Calculations on Cd4Te3Se in P-43m with DFT-LDA (remark: without LO-TO splitting) yield a highest Γ-point phonon frequency of 175 cm⁻¹.

Calculations on BaSrHf2O6 in P4/mmm (biaxially strained by -3% in the (110) plane) with GGA-PBEsol yield a m_h* (harmonic average over directions) of 1.176 m0, an energy relative to the unstrained structure of 30.23 meV atom⁻¹ and an average in-plane stress (tensile positive) of -11.88 GPa.